With r²SCAN+rVV10, we obtain for the (110) surface of half-Heusler ZrNiGe (F-43m) (4.1 Å film) an ionization energy of 3.99 eV.